Calculated properties

Compound  Symmetry  System  Method  ΔEf [eV per atom]  experiment
Ta4WGe3B  P-31m  -  DFT-PBE  -0.35  -
cubic TlLiRb2F6  Fm-3m  -  PBE0  -2.56  -
orthorhombic MgYSi  Pnma  -  DFT-PBE  -0.56  -
hexagonal GdN3H6  P6322  -  r²SCAN+rVV10  -0.66  -
NaMnB2O5  P1  -  r²SCAN+U  -2.42  -
tetragonal CoCuLuSrO5  P4mm  -  DFT-r2SCAN  -2.27  -
tetragonal CrOF  P42/mmc  -  r²SCAN+rVV10  -2.69  -
LiSrLa3MnO8  Amm2  -  r²SCAN+U  -3.20  -
Sr3TiO5  P4/mmm  -  DFT-r2SCAN  -3.25  -
Li3CuO2  Pnnm  -  r²SCANh  -1.59  -
orthorhombic Tl2P2S6  Immm  -  r²SCANh  -0.43  -
tetragonal Rh2SrSb2  P4/nmm  nonmagnetic calculation  DFT-PBE  -0.69  -
Ta2B9  P-62m  -  DFT-r2SCAN  0.20  -
L10 PtCr  -  -  DFT-PBE  -0.33  -
LuInTeO6  P321  -  r²SCANh  -2.19  -
cotunnite-type CaF2  -  -  DFT-HSE06  -4.03  CaF2 (fluorite, Fm-3m): formation enthalpy -1219.6 kJ/mol (298 K)
tetragonal Ru7Sc4Si2As4  I4/mmm  -  DFT-r2SCAN  -0.85  -
orthorhombic RuTaP  Pnma  -  DFT-PBE  -0.79  -
pyrite-type GeO2  -  -  DFT-HSE06  -1.45  GeO2 (phase not stated): formation enthalpy -580 kJ/mol (298 K)
cubic CuRbF3  -  -  DFT-r2SCAN  -2.34  -
Tl4CdF6  I4/mmm  -  HSEsol  -1.85  -
Mn2Co2NiSn  P-3m1  -  DFT-PBE  -0.05  -
tetragonal Sn2AgLi2  I41/amd  -  DFT-r2SCAN  -0.33  -
rhombohedral TcNiO3  R3c  -  DFT-HSE06  -1.52  -